{"formula": "isolated slab with 5 metal-atom layers built from bulk P21/c ZrO₂ in the (111) orientation", "case": "with 4 HF taken up on each face per 49 Å² cell", "xc": "LDA on r2SCAN+rVV10 geometries", "remark": "not checked against measurements", "surface energy (mean of both faces, relative to the crystal and free HF at 0 K) [J/m2]": -1.08, "energy relative to the bulk monoclinic (P21/c) phase and free HF at 0 K [meV per cation]": -333.3, "energy change from the bare film (per HF taken up, negative if favorable) [eV]": -2.004}
{"formula": "a free-standing (011) film of 8 cation layers cut from monoclinic (P21/c) HfO2", "case": "with 3 NH3 taken up on each face per 37 Å² cell", "xc": "PBEsol on r2SCAN+rVV10 geometries", "remark": "not checked against measurements", "surface energy (mean of both faces, relative to the crystal and free NH3 at 0 K) [J/m2]": 0.24, "energy relative to the bulk monoclinic (P21/c) phase and free NH3 at 0 K [meV per cation]": 70.9, "energy change from the bare film (per NH3 taken up, negative if favorable) [eV]": -1.078}
{"formula": "freestanding (001)-oriented Hf₀.₅Zr₀.₅O₂ thin film 6 cation layers thick, cut from the ferroelectric orthorhombic Pca2_1 phase", "case": "polar axis c, Hf and Zr in alternate planes, with 1 × (NH2⁻ added on the positive face and H⁺ added on the negative face) per 26 Å² cell", "xc": "one-shot HSE06 on r2SCAN+rVV10 orbitals and geometries", "remark": "not checked against measurements", "surface energy (mean of both faces, relative to the crystal and free NH3 at 0 K) [J/m2]": 1.37, "energy relative to the bulk monoclinic (P21/c) phase and free NH3 at 0 K [meV per cation]": 444.3, "energy of the crystal that it was cut from relative to the bulk monoclinic (P21/c) phase [meV per cation]": 66.7}